FeAlGa (No. 43) by r2SCAN => average electron effective mass 3.55 mₑ
CoNiW2As4 (No. 164) by PBEsol => ΔEf -0.18 eV per atom
zincblende Si0.5Ge0.5, uniaxial strain ε = +0.75% along [110] by WC => volume 21.5 Å3/atom
Ag2AlAsS4 (No. 1), (001) biaxial strain, ε = +1.6% by PET-MAD-S 1.6 (machine-learned potential) => wavenumber of the lowest-lying optical phonon at the Brillouin zone centre (negative if imaginary) 20.38 cm^-1
MnSnAl (No. 131) by PBEsol+SOC => net spin moment 0.52 μ_B/atom
orthorhombic copper germanium selenide (No. 44) by r2SCAN => density of states within about 0.4 eV of the Fermi energy 0.170 states/eV per atom
Be2Cd2ZnTe5 (No. 160) by PET-OMat-S+D3(BJ) (machine-learned potential) => volume 27.9 Å3/atom
LaRuSn (P4/nmm) by BEEF-vdW => volume 25.7 Å3/atom
Ta2CuAl5 (No. 123) by mBEEF (remark: doubtful: it includes the strain energy of another functional's geometry) => ΔEf -0.22 eV per atom
RuPdP (F-43m) by LDA => B0 250 GPa
KCo2As2 (I4/mmm) by HSE06 => density of states within about 0.2 eV of the Fermi energy 0.228 states/eV per atom
lithium metathiogermanate (No. 44) by BLYP (remark: without LO-TO splitting) => maximum zone-center phonon frequency (no LO-TO splitting) 392 cm^-1